Simulation summary

1. BaMgAu (space group P4/nmm), (100) surface, 13.4 Å film: HSEsol (remark: doubtful) average DOS within approximately ±0.2 eV of the Fermi level 0.696 states/eV per atom
2. Ru3B (space group Cmcm): HSE06 average DOS within approximately ±0.2 eV of the Fermi level 0.584 states/eV per atom
3. Y3PS2(11-20) surface (space group P-3m1), 3.9 Å slab: PBEsol average DOS within approximately ±0.2 eV of the Fermi level 0.718 states/eV per atom
4. CaLaSi2 (space group Cmcm): optB86b-vdW average DOS within approximately ±0.2 eV of the Fermi level 0.552 states/eV per atom
5. LaAuGe, (11-20)-oriented film, film thickness ~9 Å, plane indexed on the ordered lattice, Cu replacing the outermost Au atoms: HSE06 average DOS within approximately ±0.2 eV of the Fermi level 0.395 states/eV per atom
6. ScNbB3(001) surface (space group Cmcm), 6.2 Å slab: r2SCAN average DOS within approximately ±0.2 eV of the Fermi level 0.473 states/eV per atom
7. L12 VPd3(111) surface, 4.4 Å slab: PBEsol average DOS within approximately ±0.2 eV of the Fermi level 1.040 states/eV per atom, largest local magnetic moment (spin contribution) 0.000 μ_B
8. Ti2Ga3 (space group P4/m): r2SCAN+SOC average DOS within approximately ±0.2 eV of the Fermi level 0.496 states/eV per atom
9. Zr4CN3(11-20) surface (space group P-3m1), 4.8 Å slab: PBEsol average DOS within approximately ±0.2 eV of the Fermi level 0.700 states/eV per atom
10. hcp Hf (space group P63/mmc): r2SCAN average DOS within approximately ±0.2 eV of the Fermi level 0.669 states/eV per atom
11. FeAuSb4(110) surface (space group P2/m), 6.3 Å slab: r2SCAN average DOS within approximately ±0.2 eV of the Fermi level 0.417 states/eV per atom
12. TiTaSb (space group I4/mmm), (001) surface, 14.3 Å film: vdW-DF-cx average DOS within approximately ±0.2 eV of the Fermi level 0.771 states/eV per atom